{"compound": "amorphous Si3N4 surface with 4.3 NH2 nm⁻² and 4.3 NH nm⁻²", "system": "reaction N-H* + Hf(OtBu)4 → N-Hf(OtBu)3* + tBuOH (Hf(OtBu)4 = tetrakis(tert-butoxo)hafnium) at a full inhibitor layer of acetic acid (bound by AcOH + NH2* → C2H3O2* + NH3; 4.3 per nm²), less one molecule per cell,, A = 1.16 nm² per cell", "method": "optB88-vdW//r²SCAN+rVV10", "remark": "not checked against measurements; its edge-sharing tetrahedra may be unusually reactive; one patch of a glass that a learned potential made; the slab has a lower form", "transition-state energy (relative to the separated reactants) [eV]": 0.56, "shift of the transition-state energy by the inhibitor (inhibited less uninhibited surface, each at its best site) [eV]": 1.68, "reaction energy (from the separated reactants to the adsorbed products) [eV]": 0.47, "reaction energy (from the separated reactants to the separated products) [eV]": 0.41}
{"compound": "amorphous SiO2 with 4.1 OH per nm²", "system": "reaction [C2H5O]* + MoF6 → F* + [C2H5O]MoF5 at a full inhibitor layer of ethanol (bound by EtOH + OH* → C2H5O* + H2O; 3.4 per nm²), 1.45 nm² cell", "method": "r²SCAN+rVV10", "remark": "not checked against measurements; one patch of a glass that a learned potential made; the slab has a lower form", "transition-state energy (relative to the separated reactants) [eV]": 0.36, "activation barrier (from the adsorbed state) [eV]": 0.78, "reaction energy (from the separated reactants to the adsorbed products) [eV]": -1.12, "reaction energy (from the separated reactants to the separated products) [eV]": -0.47}